Simulation summary

Compound  Symmetry  Method  Result  lab value
Ge2 Sc3  P63/mmc, hexagonal  r²SCAN  density ρ 4.13 g/cm³; E_hull (compound itself excluded from the hull) 261 meV/atom; E_coh 4.63 eV atom⁻¹; DOS at the Fermi level 0.49 per eV per atom  -
In2 O5 Ta1  C2/c, monoclinic  r²SCAN  density ρ 7.69 g/cm³; E_hull (compound itself excluded from the hull) 32 meV/atom; E_coh 5.70 eV atom⁻¹  -
In3 N5 Y2  Cmc21, orthorhombic  r²SCAN  density ρ 6.40 g/cm³; E_hull (compound itself excluded from the hull) 85 meV/atom; E_coh 4.70 eV atom⁻¹  -
Ge3 N4 Zn3  P1, triclinic  r²SCAN  density ρ 6.04 g/cm³; E_hull (compound itself excluded from the hull) 56 meV/atom; E_coh 3.73 eV atom⁻¹; DOS at the Fermi level 0.03 per eV per atom  -
Ti2AuZnSb3  P3m1  r2SCAN+rVV10  density ρ 7.95 g/cm³; E_hull (compound itself excluded from the hull) 78 meV/atom; E_coh 3.73 eV atom⁻¹; DOS at the Fermi level 0.49 per eV per atom  -
Cd2BeTe3  P42/mnm  r2SCAN+rVV10  density ρ 5.43 g/cm³; E_hull (compound itself excluded from the hull) 73 meV/atom; E_coh 2.77 eV atom⁻¹  -
Cr4 Si1  R-3m, rhombohedral  r²SCAN  density ρ 6.66 g/cm³; E_coh 3.81 eV atom⁻¹; DOS at the Fermi level 0.591 per eV per atom  -
Co1 In1 Sn2  Immm, orthorhombic  r²SCAN  density ρ 8.00 g/cm³; E_hull (compound itself excluded from the hull) 17 meV/atom; E_coh 3.40 eV atom⁻¹; DOS at the Fermi level 0.38 per eV per atom  -
Sr3Al5P  Pmmn  r²SCAN  density ρ 3.06 g/cm³; E_hull (compound itself excluded from the hull) 38 meV/atom; E_coh 3.48 eV atom⁻¹; DOS at the Fermi level 0.25 per eV per atom  -
Al1 In1 O4 Sr1  Pnma, orthorhombic  r²SCAN  density ρ 5.25 g/cm³; E_hull (compound itself excluded from the hull) 73 meV/atom; E_coh 5.45 eV atom⁻¹  -
barium oxide (BaO)  P4/nmm, tetragonal  r²SCAN  density ρ 6.21 g/cm³; E_coh 5.09 eV atom⁻¹  BaO (halite type, Fm-3m): density 6.02 g/cm³; BaO (rock salt, Fm-3m): cohesive energy 235 kcal/mol
K2Ba3Nb2Re2O13  C2/m  r²SCAN  density ρ 6.08 g/cm³; E_hull (compound itself excluded from the hull) 127 meV/atom; E_coh 5.82 eV atom⁻¹  -